Pd7Co (Fm-3m, cubic) by r²SCAN+rVV10 => net magnetization 0.6 μB/atom
Cr2Cu2SbS6 (C2/m), spins 120° spiral by r2SCAN meta-GGA => net magnetization 0.0 μB/atom
CsCl-type ZnEr by DFT (PBEsol) => net magnetization 1.2 μB/atom
IrCo (P3m1, trigonal) by TM => net magnetization 0.8 μB/atom
NiCoY2 (P4/mmm, tetragonal) by DFT (PBEsol) => net magnetization 0.1 μB/atom
Cu3Au4Co (P3m1, trigonal) by DFT (PBEsol) => net magnetization 0.2 μB/atom
IrFe3 (Immm, orthorhombic) by DFT (PBEsol) => net magnetization 2.1 μB/atom
ZnIrFeTi (F-43m, cubic), moments aligned in the same direction by r2SCAN meta-GGA => net magnetization 0.4 μB/atom